- CrAg3S4 [P-43m]: MACE-MPA-0 (machine-learned potential) aggregate compressional wave velocity VP 2.614 km/s, aggregate shear-wave velocity VS 1.223 km/s, Debye temperature (elastic) 132.0 K